Simulation summary

Within r2SCAN+rVV10, the reaction Hf-O + CH3OH → Hf-OCH3 + H-O of one molecule with one Hf-O bond in non-crystalline HfSiO4 (bare glass before the molecule comes, one 1.87 Å Hf–O bond chosen for a low-energy product, attacked Hf bonded to 6 O, leaving O bonded to 2 Hf at 149° to the reacting bond) (remark: a learned potential made the glass) is found to have a Bader charge of the attacked Hf of 2.62 e and a Bader charge of the leaving O of -1.22 e. Within r2SCAN+rVV10, the reaction Hf-O + H2O → Hf-OH + H-O of one molecule with one Hf-O bond in amorphous La2Hf2O7 (at one 2.27 Å bond picked as typical, with the attacked Hf bonded to 6 O, and the leaving O to 2 Hf and 2 La at angles of 90°, 97° and 171° to the bond, in the product) (remark: a learned potential made the glass; other bonds change too; the molecule falls apart with no barrier) is found to have a Bader charge of the attacked Hf of 2.56 e, a Bader charge of the leaving O of -1.38 e, a Bader charge of the molecule's O of -1.34 e and a Bader charge of the transferred H of 0.63 e.